Simulation summary

crystal & symmetry & case & theory & remark & result \\
\hline
orthorhombic MoNiGe & Pnma, orthorhombic & - & DFT-PBEsol & - & ΔEf -0.25 eV atom⁻¹ \\
trigonal Ga6N2P3As & P3m1, trigonal & +3% biaxial strain in the (0001) plane, other dimensions held & DFT-PBEsol & without LO-TO splitting & highest Γ-point phonon frequency 581 1/cm \\